Formula; Case; Method; Remark; Result
unpassivated (110) face of rutile-structured TiO2; ordered monolayer of the sulfonic acid C10H5F17O3S (R-SO3H → RSO3* + H*, R = 1H,1H,2H,2H-perfluorodecyl, H* on a surface anion), 3.49 molecules/nm², 2 per cell; BEEF-vdW on rev-vdW-DF2 geometries; "this kind of calculation missed its lab check; sensitive to the slab's thickness; such changes were mostly too negative"; work function change upon coating (vacuum level shift, no band bending) 1.24 eV
bare WC(0001), ending in W; ordered monolayer of the thiol C10H5F17S (R-SH → RS* + ½ H2, R = 1H,1H,2H,2H-perfluorodecyl), 3.42 molecules/nm², 1 per cell; rev-vdW-DF2; "this kind of calculation missed its lab check; such changes were mostly too negative"; ΔWF upon coating -0.70 eV